monoclinic HfO2(001) on amorphous SiO2, Hf atom (bonded to 4 O at 1.95 to 2.24 Å and 1 Hf at 3.16 Å; 1.7 Å from the defect's centre; 1.0 Å into the monoclinic HfO2 from the interface) at an O vacancy (charge -1; spin moment 1 μB; 0.8 Å into the monoclinic HfO2 from the interface) in a stack
functional: PBEsol ΔSCF on HSE06 geometries
remark: atoms' shifts narrowly missed their lab check; one small model of the interface; the mean of any spin-split line; includes a move of the unpaired electrons, which photoemission may not show; the frozen core made Hf's shifts 21% too large in test molecules
core-level Hf 4f binding-energy shift (relative to the mean line inside the monoclinic HfO2 without the defect): -1.33 eV